First-principles data

[LDA] C1 Ca1 N1 Ni1, (100) thin film, thickness t ≈ 9 Å (ordered-cell indices), Pb substitution at the outermost Ca sites: work function = 4.08 eV